We ran AMSET without the carriers' screening of phonons (r2SCAN's bands fitted to HSE06's, with spin-orbit coupling) on NaMg(SO4)F·2H2O (P21/m) and found that its ratio of POP to total scattering rate for holes in the pristine crystal at T = 600 K is 88 %, its AMSET p-type PF_best/PF_worst at 600 K and the optimal doping for the best axis is 24.2, its p-type PF_max (AMSET, best axis, 600 K) is 0.6 μW/(cm K²), its hole conductivity σp from AMSET (10¹⁹ holes/cm³, 600 K) is 0.00 S/cm and its μp from AMSET at 600 K and 10¹⁹ holes/cm³ is 0.0 cm² V⁻¹ s⁻¹.
We ran AMSET without the carriers' screening of phonons (r2SCAN's bands fitted to HSE06's, with spin-orbit coupling) on Cu2InGaTe4 (I-4) and found that its ratio of POP to total scattering rate for holes in the pristine crystal at T = 600 K is 90 %, its AMSET p-type PF_best/PF_worst at 600 K and the optimal doping for the best axis is 1.0, its p-type PF_max (AMSET, best axis, 600 K) is 27.4 μW/(cm K²), its hole conductivity σp from AMSET (10¹⁹ holes/cm³, 600 K) is 116 S/cm and its μp from AMSET at 600 K and 10¹⁹ holes/cm³ is 72 cm² V⁻¹ s⁻¹.
We ran AMSET without the carriers' screening of phonons (r2SCAN's bands fitted to HSE06's, with spin-orbit coupling) on KAgSe (P4/nmm) and found that its ratio of POP to total scattering rate for holes in the pristine crystal at T = 600 K is 99 %, its AMSET p-type PF_best/PF_worst at 600 K and the optimal doping for the best axis is 88.6, its p-type PF_max (AMSET, best axis, 600 K) is 8.5 μW/(cm K²), its hole conductivity σp from AMSET (10¹⁹ holes/cm³, 600 K) is 5 S/cm and its μp from AMSET at 600 K and 10¹⁹ holes/cm³ is 3 cm² V⁻¹ s⁻¹.
We ran AMSET without the carriers' screening of phonons (r2SCAN's bands fitted to HSE06's, with spin-orbit coupling) on LiZn2InS4 (I-42m) and found that its ratio of POP to total scattering rate for holes in the pristine crystal at T = 600 K is 93 %, its AMSET p-type PF_best/PF_worst at 600 K and the optimal doping for the best axis is 1.1, its p-type PF_max (AMSET, best axis, 600 K) is 15.7 μW/(cm K²), its hole conductivity σp from AMSET (10¹⁹ holes/cm³, 600 K) is 10 S/cm and its μp from AMSET at 600 K and 10¹⁹ holes/cm³ is 6 cm² V⁻¹ s⁻¹.
We ran AMSET without the carriers' screening of phonons (r2SCAN's bands fitted to HSE06's, with spin-orbit coupling) on Cd2Ge2AsP3 (C2) and found that its ratio of POP to total scattering rate for holes in the pristine crystal at T = 600 K is 93 %, its AMSET p-type PF_best/PF_worst at 600 K and the optimal doping for the best axis is 1.2, its p-type PF_max (AMSET, best axis, 600 K) is 31.4 μW/(cm K²), its hole conductivity σp from AMSET (10¹⁹ holes/cm³, 600 K) is 125 S/cm and its μp from AMSET at 600 K and 10¹⁹ holes/cm³ is 78 cm² V⁻¹ s⁻¹.
We ran AMSET without the carriers' screening of phonons (r2SCAN's bands fitted to HSE06's, with spin-orbit coupling) on CuCdAuSiTe4 (I-4) and found that its ratio of POP to total scattering rate for holes in the pristine crystal at T = 600 K is 92 %, its AMSET p-type PF_best/PF_worst at 600 K and the optimal doping for the best axis is 1.0, its p-type PF_max (AMSET, best axis, 600 K) is 22.1 μW/(cm K²), its hole conductivity σp from AMSET (10¹⁹ holes/cm³, 600 K) is 96 S/cm and its μp from AMSET at 600 K and 10¹⁹ holes/cm³ is 60 cm² V⁻¹ s⁻¹.
When YVNi2Sn2 (R3m) is calculated with AMSET without the carriers' screening of phonons (r2SCAN's bands fitted to HSE06's, with spin-orbit coupling), the ratio of POP to total scattering rate for holes in the pristine crystal at T = 600 K is 81 %, the AMSET p-type PF_best/PF_worst at 600 K and the optimal doping for the best axis is 2.6, the p-type PF_max (AMSET, best axis, 600 K) is 85.2 μW/(cm K²), the hole conductivity σp from AMSET (10¹⁹ holes/cm³, 600 K) is 33 S/cm and the μp from AMSET at 600 K and 10¹⁹ holes/cm³ is 20 cm² V⁻¹ s⁻¹.
We ran AMSET without the carriers' screening of phonons (r2SCAN's bands fitted to HSE06's, with spin-orbit coupling) on GdFeO3-type BiRhO3 and found that its ratio of POP to total scattering rate for holes in the pristine crystal at T = 600 K is 97 %, its AMSET p-type PF_best/PF_worst at 600 K and the optimal doping for the best axis is 1.5, its p-type PF_max (AMSET, best axis, 600 K) is 10.0 μW/(cm K²), its hole conductivity σp from AMSET (10¹⁹ holes/cm³, 600 K) is 3 S/cm and its μp from AMSET at 600 K and 10¹⁹ holes/cm³ is 2 cm² V⁻¹ s⁻¹.
We ran AMSET without the carriers' screening of phonons (r2SCAN's bands fitted to HSE06's, with spin-orbit coupling) on Ge2SiSe6 (C2/c) and found that its ratio of POP to total scattering rate for holes in the pristine crystal at T = 600 K is 91 %, its AMSET p-type PF_best/PF_worst at 600 K and the optimal doping for the best axis is 3.8, its p-type PF_max (AMSET, best axis, 600 K) is 5.5 μW/(cm K²), its hole conductivity σp from AMSET (10¹⁹ holes/cm³, 600 K) is 5 S/cm and its μp from AMSET at 600 K and 10¹⁹ holes/cm³ is 3 cm² V⁻¹ s⁻¹.
When Pb3CdSe4 (R-3m) is calculated with AMSET without the carriers' screening of phonons (r2SCAN's bands fitted to HSE06's, with spin-orbit coupling), the ratio of POP to total scattering rate for holes in the pristine crystal at T = 600 K is 98 %, the AMSET p-type PF_best/PF_worst at 600 K and the optimal doping for the best axis is 1.6, the p-type PF_max (AMSET, best axis, 600 K) is 3.9 μW/(cm K²), the hole conductivity σp from AMSET (10¹⁹ holes/cm³, 600 K) is 88 S/cm and the μp from AMSET at 600 K and 10¹⁹ holes/cm³ is 55 cm² V⁻¹ s⁻¹.
We ran AMSET without the carriers' screening of phonons (r2SCAN's bands fitted to HSE06's, with spin-orbit coupling) on Sn2P2Se6 (Pc) and found that its ratio of POP to total scattering rate for holes in the pristine crystal at T = 600 K is 93 %, its AMSET p-type PF_best/PF_worst at 600 K and the optimal doping for the best axis is 2.7, its p-type PF_max (AMSET, best axis, 600 K) is 6.1 μW/(cm K²), its hole conductivity σp from AMSET (10¹⁹ holes/cm³, 600 K) is 6 S/cm and its μp from AMSET at 600 K and 10¹⁹ holes/cm³ is 4 cm² V⁻¹ s⁻¹.
When CdZn4Te5 (P3m1) is calculated with AMSET without the carriers' screening of phonons (r2SCAN's bands fitted to HSE06's, with spin-orbit coupling), the ratio of POP to total scattering rate for holes in the pristine crystal at T = 600 K is 91 %, the AMSET p-type PF_best/PF_worst at 600 K and the optimal doping for the best axis is 5.7, the p-type PF_max (AMSET, best axis, 600 K) is 4.4 μW/(cm K²), the hole conductivity σp from AMSET (10¹⁹ holes/cm³, 600 K) is 38 S/cm and the μp from AMSET at 600 K and 10¹⁹ holes/cm³ is 24 cm² V⁻¹ s⁻¹.